Simulation summary

1. monoclinic Mg4Se3Te (space group Cm, no. 8), (010) surface, 6.5 Å film: GGA-PBEsol VBM depth below vacuum 5.95 eV
2. Li2CrF6 (space group P42/mnm): PBE+U largest local spin magnetic moment μ_spin 1.895 μ_B
3. antiperovskite Fe3NPd: WC near-Fermi-level density of states (DOS, window half-width ≈ 0.4 eV) 0.921 states/eV per atom, near-EF spin polarization -60.42 %, largest local spin magnetic moment μ_spin 2.540 μ_B
4. orthorhombic AsGeSe (space group Pnna, no. 52): HSE theoretical band gap 1.97 eV